First-principles data

r²SCAN gives 1H-CaAlSi in P-6m2 a lowest principal plasma energy of 3.56 eV, a fraction of incident solar radiation absorbed by a flat surface of 55 %, a plasmonic quality factor −ε1/ε2 at 350 nm of 0.00, a reflectance (350 nm) of 50 %, a visible light transmittance of a film 10 nm thick of 43 % and a reflectance contrast between polarisations at 350 nm of 23 points.
r²SCAN predicts that AuTcSc2 in #225 (wavelength: 633, thickness: 10) has a lowest principal plasma energy of 4.12 eV, a reflectance (633 nm) of 51 %, a plasmonic quality factor −ε1/ε2 at 633 nm of 0.07, a perceptual lightness L* of 76, a redness (a*) of 0.00 and a b* value of 3.
r²SCAN+rVV10 predicts that NaCl-type indium monotelluride has a lowest principal plasma energy of 6.80 eV, a fraction of incident solar radiation absorbed by a flat surface of 38 %, a plasmonic quality factor −ε1/ε2 at 1064 nm of 7.09, a reflectance (1064 nm) of 94 %, a visible light transmittance of a film 10 nm thick of 29 % and a reflectance contrast between polarisations at 1064 nm of 0 points.
GGA-PBEsol predicts that PtMgGe in #62 (wavelength: 633, thickness: 10) has a lowest principal plasma energy of 4.28 eV, a second-highest principal plasma energy divided by the highest of 0.86, a reflectance (633 nm) of 73 %, a plasmonic quality factor −ε1/ε2 at 633 nm of 1.15, a perceptual lightness L* of 84 and a redness (a*) of 0.00.
GGA-PBEsol gives Re2BaP2 in #139 (wavelength: 532, thickness: 10) a lowest principal plasma energy of 1.73 eV, a reflectance (532 nm) of 46 %, a plasmonic quality factor −ε1/ε2 at 532 nm of 0.02, a perceptual lightness L* of 74, a redness (a*) of 2 and a b* value of 13.
r²SCAN+rVV10 gives ArZrCl3 in #194 a lowest principal plasma energy of 0.15 eV, a fraction of incident solar radiation absorbed by a flat surface of 72 %, a plasmonic quality factor −ε1/ε2 at 633 nm of 0.00 and a reflectance (633 nm) of 33 %.
GGA-PBE predicts that orthorhombic copper(II) sulfide (wavelength: 633, thickness: 10) has a lowest principal plasma energy of 1.29 eV, a spectral width of the transparent region above the lowest plasmon frequency of 0.25 eV, a reflectance (633 nm) of 20 %, a plasmonic quality factor −ε1/ε2 at 633 nm of 0.00, a perceptual lightness L* of 59 and a redness (a*) of -12.
r²SCAN predicts that Cu3Sr2O5 in #65 has a lowest principal plasma energy of 0.54 eV, a fraction of incident solar radiation absorbed by a flat surface of 56 %, a plasmonic quality factor −ε1/ε2 at 633 nm of 0.00, a reflectance (633 nm) of 31 % and a reflectance contrast between polarisations at 633 nm of 53 points.
GGA-PBEsol gives calcium nickel nitride in #123 (wavelength: 633, thickness: 10) a lowest principal plasma energy of 1.74 eV, a reflectance (633 nm) of 50 %, a plasmonic quality factor −ε1/ε2 at 633 nm of 0.00, a perceptual lightness L* of 76, a redness (a*) of -4 and a b* value of 6.
r²SCAN+rVV10 predicts that Lu2HBr2 in R-3m has a lowest principal plasma energy of 0.28 eV, a fraction of incident solar radiation absorbed by a flat surface of 71 %, a plasmonic quality factor −ε1/ε2 at 633 nm of 0.00, a reflectance (633 nm) of 27 % and a T_vis (10 nm film) of 56 %.
GGA-PBEsol predicts that ScHf2Ti5N8 in I4/mmm (wavelength: 633, thickness: 10) has a lowest principal plasma energy of 6.37 eV, a second-highest principal plasma energy divided by the highest of 1, a spectral width of the transparent region above the lowest plasmon frequency of 0.00 eV, a reflectance (633 nm) of 80 %, a plasmonic quality factor −ε1/ε2 at 633 nm of 2.79 and a perceptual lightness L* of 80.
GGA-PBEsol gives ordered Hf0.5Zr0.5N in #166 (wavelength: 633, thickness: 10) a lowest principal plasma energy of 7.67 eV, a second-highest principal plasma energy divided by the highest of 1, a spectral width of the transparent region above the lowest plasmon frequency of 0.00 eV, a reflectance (633 nm) of 94 %, a plasmonic quality factor −ε1/ε2 at 633 nm of 7.58 and a perceptual lightness L* of 96.